Computed values

Compound  Symmetry  System  Method  Result
hexagonal Ni7Ge  P-6m2  under biaxial strain of +3.6% in the (0001) plane, other dimensions fixed  SevenNet-l3i5 (machine-learned potential)  E(ε) − E(0) 37.74 meV per atom; average in-plane stress (σ_xx + σ_yy)/2 (tensile > 0) 13.86 GPa
La3NdTe4Cl4  P-1  -  PBEsol  calculated density 6.199 g/cc; average nearest-neighbor distance 3.057 Å; lattice parameter a 8.917 Å; lattice parameter b 8.929 Å; cell length c 9.300 Å